Simulation summary

DFT-r2SCAN run on m-HfO2, defect pair of hydrogen at an interstitial site and an oxygen self-interstitial, in its lowest form at each charge (remark: the pair may not be bound; the supercell may bias an open shell's anisotropy; not checked against measurements) finished: lowest principal value of the elastic dipole tensor for q = +2, E_F = E_VBM (positive = expansive) = 0.8 eV, intermediate principal value of the elastic dipole tensor (positive = expansive) for charge state +2, Fermi level at the VBM = 13.9 eV, highest elastic dipole principal value for the defect with charge +2, Fermi level at the top of the valence band (expansion positive) = 19.3 eV
DFT-r2SCAN run on ordered Hf0.5Zr0.5O2 [Pc], oxygen–zirconium divacancy, an ordered alloy, in its lowest form at each charge (remark: the supercell may bias an open shell's anisotropy; not checked against measurements) finished: lowest principal value of the elastic dipole tensor for q = -3, E_F = E_VBM (positive = expansive) = -0.1 eV, intermediate principal value of the elastic dipole tensor (positive = expansive) for charge state -3, Fermi level at the VBM = 11.2 eV, highest elastic dipole principal value for the defect with charge -3, Fermi level at the top of the valence band (expansion positive) = 14.8 eV
DFT-HSE06 run on 2H-AlN, defect pair of a magnesium-for-aluminum substitution and an oxygen-for-nitrogen substitution, in its lowest form at each charge (remark: not checked against measurements) finished: lowest principal value of the force dipole tensor at defect charge q = 0 (positive when it dilates the crystal) = 2.7 eV, intermediate principal elastic dipole component, charge 0 (sign convention: positive = expansive) = 4.5 eV, largest principal value of the elastic dipole tensor in charge state 0 (positive for lattice expansion) = 5.3 eV
DFT-PBEsol run on bcc Mo, fluorine at an interstitial site, in the lowest form on its migration path (remark: this method missed its lab check) finished: lowest principal elastic dipole moment (positive sign: defect expands the lattice) = 19.4 eV, P_2, elastic dipole tensor eigenvalue with P_1 ≤ P_2 ≤ P_3 (positive for expansion) = 19.4 eV, largest eigenvalue of the defect force-dipole tensor (positive when the defect expands the lattice) = 20.5 eV
DFT-HSE06 run on wurtzite ZnO [P63mc], vacancy of Zn next to interstitial H, in its lowest form at each charge (remark: not checked against measurements) finished: lowest principal value of the elastic dipole tensor for q = -1, E_F = E_VBM (positive = expansive) = -0.9 eV, intermediate principal value of the elastic dipole tensor (positive = expansive) for charge state -1, Fermi level at the VBM = 0.2 eV, highest elastic dipole principal value for the defect with charge -1, Fermi level at the top of the valence band (expansion positive) = 0.9 eV
DFT-HSE06 run on monoclinic ZrO2 [P21/c], Te on O's site, in its lowest form at each charge (remark: not checked against measurements) finished: lowest principal value of the force dipole tensor at defect charge q = 0 (positive when it dilates the crystal) = 5.4 eV, intermediate principal elastic dipole component, charge 0 (sign convention: positive = expansive) = 18.0 eV, largest principal value of the elastic dipole tensor in charge state 0 (positive for lattice expansion) = 40.0 eV
DFT-r2SCAN run on beta-Si3N4 [P63/m], Ta on Si's site, in its lowest form at each charge (remark: not checked against measurements) finished: lowest principal value of the elastic dipole tensor for q = +1, E_F = E_VBM (positive = expansive) = 10.3 eV, intermediate principal value of the elastic dipole tensor (positive = expansive) for charge state +1, Fermi level at the VBM = 16.0 eV, highest elastic dipole principal value for the defect with charge +1, Fermi level at the top of the valence band (expansion positive) = 18.3 eV
DFT-r2SCAN run on diamond (C), substitutional scandium, in its lowest form at each charge finished: lowest principal value of the force dipole tensor at defect charge q = 0 (positive when it dilates the crystal) = 23.5 eV, intermediate principal elastic dipole component, charge 0 (sign convention: positive = expansive) = 35.7 eV, largest principal value of the elastic dipole tensor in charge state 0 (positive for lattice expansion) = 51.9 eV
HSEsol run on wurtzite GaN [P63mc], silver-for-gallium substitution, in its lowest form at each charge (remark: not checked against measurements) finished: lowest principal value of the elastic dipole tensor for q = -2, E_F = E_VBM (positive = expansive) = 9.9 eV, intermediate principal value of the elastic dipole tensor (positive = expansive) for charge state -2, Fermi level at the VBM = 9.9 eV, highest elastic dipole principal value for the defect with charge -2, Fermi level at the top of the valence band (expansion positive) = 16.1 eV
DFT-HSE06 run on argutite (GeO2), zinc-for-germanium substitution, in its lowest form at each charge (remark: the supercell may bias an open shell's anisotropy; not checked against measurements) finished: lowest principal value of the force dipole tensor at defect charge q = 0 (positive when it dilates the crystal) = 8.6 eV, intermediate principal elastic dipole component, charge 0 (sign convention: positive = expansive) = 15.1 eV, largest principal value of the elastic dipole tensor in charge state 0 (positive for lattice expansion) = 17.2 eV
DFT-HSE06 run on θ-Al2O3 [C2/m], defect pair of a nitrogen-for-oxygen substitution and an oxygen vacancy defect, in its lowest form at each charge (remark: not checked against measurements) finished: lowest principal value of the elastic dipole tensor for q = -1, E_F = E_VBM (positive = expansive) = -2.2 eV, intermediate principal value of the elastic dipole tensor (positive = expansive) for charge state -1, Fermi level at the VBM = 1.9 eV, highest elastic dipole principal value for the defect with charge -1, Fermi level at the top of the valence band (expansion positive) = 5.2 eV
DFT-HSE06 run on low quartz (SiO2), defect pair of a fluorine-for-oxygen substitution and hydrogen at an interstitial site, in its lowest form at each charge (remark: the pair may not be bound; not checked against measurements) finished: lowest principal value of the elastic dipole tensor for q = +2, E_F = E_VBM (positive = expansive) = -4.5 eV, intermediate principal value of the elastic dipole tensor (positive = expansive) for charge state +2, Fermi level at the VBM = -4.1 eV, highest elastic dipole principal value for the defect with charge +2, Fermi level at the top of the valence band (expansion positive) = 2.4 eV
HSEsol run on bixbyite In2O3 [Ia-3], Cu on In's site, in its lowest form at each charge (remark: the supercell may bias an open shell's anisotropy; not checked against measurements) finished: lowest principal value of the elastic dipole tensor for q = -1, E_F = E_VBM (positive = expansive) = -7.0 eV, intermediate principal value of the elastic dipole tensor (positive = expansive) for charge state -1, Fermi level at the VBM = -3.1 eV, highest elastic dipole principal value for the defect with charge -1, Fermi level at the top of the valence band (expansion positive) = -0.8 eV
DFT-r2SCAN run on β-Ga2O3 [C2/m], phosphorus-for-gallium substitution, in its lowest form at each charge (remark: not checked against measurements) finished: lowest principal value of the elastic dipole tensor for q = +2, E_F = E_VBM (positive = expansive) = -4.8 eV, intermediate principal value of the elastic dipole tensor (positive = expansive) for charge state +2, Fermi level at the VBM = -4.0 eV, highest elastic dipole principal value for the defect with charge +2, Fermi level at the top of the valence band (expansion positive) = -0.6 eV
DFT-PBEsol run on anatase TiO2, lithium at an interstitial site, in the lowest form on its migration path (remark: not checked against measurements) finished: lowest principal value of the elastic dipole tensor for q = +1, E_F = E_VBM (positive = expansive) = 2.7 eV, intermediate principal value of the elastic dipole tensor (positive = expansive) for charge state +1, Fermi level at the VBM = 5.2 eV, highest elastic dipole principal value for the defect with charge +1, Fermi level at the top of the valence band (expansion positive) = 5.2 eV
RPBE run on alpha-Ti [P63/mmc], Re on Ti's site (remark: the same calculation in PBEsol missed its lab check) finished: lowest principal elastic dipole moment (positive sign: defect expands the lattice) = -8.3 eV, P_2, elastic dipole tensor eigenvalue with P_1 ≤ P_2 ≤ P_3 (positive for expansion) = -3.6 eV, largest eigenvalue of the defect force-dipole tensor (positive when the defect expands the lattice) = 3.5 eV
DFT-PBEsol run on C16 Al2Cu, scandium-for-copper substitution (remark: not checked against measurements) finished: lowest principal elastic dipole moment (positive sign: defect expands the lattice) = 3.3 eV, P_2, elastic dipole tensor eigenvalue with P_1 ≤ P_2 ≤ P_3 (positive for expansion) = 12.1 eV, largest eigenvalue of the defect force-dipole tensor (positive when the defect expands the lattice) = 19.2 eV
DD-r2SCAN run on zircon-type HfSiO4, boron-for-silicon substitution, in its lowest form at each charge (remark: not checked against measurements) finished: lowest principal value of the elastic dipole tensor for q = -1, E_F = E_VBM (positive = expansive) = -13.4 eV, intermediate principal value of the elastic dipole tensor (positive = expansive) for charge state -1, Fermi level at the VBM = -8.5 eV, highest elastic dipole principal value for the defect with charge -1, Fermi level at the top of the valence band (expansion positive) = -8.5 eV
DFT-r2SCAN run on 4H-SiC [P63mc], P on Si's site next to a vacancy of Si, in the lowest form on its migration path (remark: a rival form or path lies close; not checked against measurements) finished: lowest principal value of the elastic dipole tensor for q = +1, E_F = E_VBM (positive = expansive) = -32.8 eV, intermediate principal value of the elastic dipole tensor (positive = expansive) for charge state +1, Fermi level at the VBM = -4.6 eV, highest elastic dipole principal value for the defect with charge +1, Fermi level at the top of the valence band (expansion positive) = -1.8 eV
RPBE run on hcp Co [P63/mmc], hydrogen at an interstitial site, in the lowest form on its migration path (remark: a rival form or path lies close; this method missed its lab check) finished: lowest principal elastic dipole moment (positive sign: defect expands the lattice) = 1.6 eV, P_2, elastic dipole tensor eigenvalue with P_1 ≤ P_2 ≤ P_3 (positive for expansion) = 2.8 eV, largest eigenvalue of the defect force-dipole tensor (positive when the defect expands the lattice) = 2.8 eV
DD-r2SCAN run on 3C-GaP, defect pair of a phosphorus vacancy defect and hydrogen at an interstitial site, in its lowest form at each charge (remark: not checked against measurements) finished: lowest principal value of the elastic dipole tensor for q = -1, E_F = E_VBM (positive = expansive) = -16.6 eV, intermediate principal value of the elastic dipole tensor (positive = expansive) for charge state -1, Fermi level at the VBM = -3.9 eV, highest elastic dipole principal value for the defect with charge -1, Fermi level at the top of the valence band (expansion positive) = 2.3 eV
DD-r2SCAN run on zinc-blende InP, defect pair of a phosphorus vacancy defect and hydrogen at an interstitial site, in its lowest form at each charge finished: lowest principal value of the elastic dipole tensor for q = +2, E_F = E_VBM (positive = expansive) = 4.7 eV, intermediate principal value of the elastic dipole tensor (positive = expansive) for charge state +2, Fermi level at the VBM = 5.9 eV, highest elastic dipole principal value for the defect with charge +2, Fermi level at the top of the valence band (expansion positive) = 5.9 eV
RPBE run on fluorite-type CoSi2, defect pair of a rhenium-for-cobalt substitution and a cobalt vacancy defect, in the lowest form on its migration path (remark: not checked against measurements) finished: lowest principal elastic dipole moment (positive sign: defect expands the lattice) = -1.5 eV, P_2, elastic dipole tensor eigenvalue with P_1 ≤ P_2 ≤ P_3 (positive for expansion) = 2.8 eV, largest eigenvalue of the defect force-dipole tensor (positive when the defect expands the lattice) = 7.3 eV
DD-r2SCAN run on cubic Y2O3 [Ia-3], zirconium-for-yttrium substitution, in its lowest form at each charge (remark: not checked against measurements) finished: lowest principal value of the elastic dipole tensor for q = +1, E_F = E_VBM (positive = expansive) = -8.2 eV, intermediate principal value of the elastic dipole tensor (positive = expansive) for charge state +1, Fermi level at the VBM = -7.3 eV, highest elastic dipole principal value for the defect with charge +1, Fermi level at the top of the valence band (expansion positive) = -5.9 eV